Crystal	System	Theory	Remark	Quadrupole coupling C_Q of ¹⁷O [MHz]
a-InGaZnO₄ at a low density of 4.75 g/cm³	O atom (bonded to 2 In and 2 Zn at 2.05 to 2.21 Å), defect-free, melt-quenched sample 4	LAK on r2SCAN geometries	such values missed their lab check; a learned potential made the glass	2.17